Calculated properties

ωB97X-D3(BJ) gives gaseous TeH(NMe2)⁻ (doublet, in loosely held pieces, anion of: (dimethylamido)hydridotellurium) a shortest Te–H distance of 1.660 Å and a Te–N distance of 4.589 Å.